DFT results

HSE06 predicts that Bi substituting for Sn (site 2 of 3) in Sn3PtS3Se5 [P3m1] (1 in 9) has a computed maximum gap around the Fermi energy of 0.655 eV and a computed occupied-unoccupied gap of 0.000 eV. HSE06 predicts that the (110) facet of RuTa8 [I4/mmm, No. 139] (20.7 Å thin film) has a work function of 5.0 eV. HSE06 gives an indium substitutional on tin in SnRh2RuSc4 [R-3m, No. 166] (1-in-4 replacement) a D(E) averaged from about 0.4 eV below to about 0.4 eV above E_F of 0.366 states/eV per atom. rMS-RPBEl gives a neutral nickel monovacancy in GaNi2AgF8 [Cmmm, No. 65] (24-atom supercell) a total spin magnetic moment of the cell of 4.005 μB and a largest local spin magnetic moment μ_spin of 1.735 μB. PBEsol gives a neutral Ga vacancy (site 4 of 5) in Ga5AlP3Sb3 [Pmm2] (24-atom cell) (remark: doubtful) a total spin magnetic moment of the cell of 0.420 μB and a largest local spin magnetic moment μ_spin of 0.073 μB. r²SCAN predicts that a manganese substitutional on molybdenum in cubic perovskite MoBaO3 (1-in-8 replacement) has a lattice parameter a of 4.058 angstrom, an avg. dopant–NN distance (6 neighbors) of 2.135 angstrom and a ΔV_atom/V_atom of 1.517 %. PBEsol gives InZnHf2 [P4/mmm, No. 123] (remark: doubtful) a ⟨v_F⟩ of 3.019 10⁵ m/s. PBEsol gives Nb2Ti4CN5 [C2/m, No. 12] a formation energy of -1.6 eV/atom. DD-RSH-CAM predicts that a ruthenium substitutional on zinc in chalcopyrite zinc silicon phosphide (Ru doping level: 10%) has a computed occupied-unoccupied gap of 1.056 eV, a total spin magnetic moment of the cell of 2 μB and a largest local spin magnetic moment μ_spin of 1.179 μB. PBEsol gives La substituting for Ta in TaMoN [P4/nmm] (25% La) a D(E) averaged from about 0.4 eV below to about 0.4 eV above E_F of 0.363 states/eV per atom. r²SCAN gives the neutral barium self-interstitial in AlBa2 [I4/mmm, No. 139] (supercell size: 27 atoms, chemical potential limit: Al-rich) a ΔE_f of 1.1 eV. r2SCAN+SOC gives a hafnium substitutional on titanium (next to 6 Ge, 4 Si, 2 Ti and 2 W) in WTi3Ge4Si4 [P2, No. 3] (1-in-6 replacement) a D(E) averaged from about 0.4 eV below to about 0.4 eV above E_F of 0.349 states/eV per atom.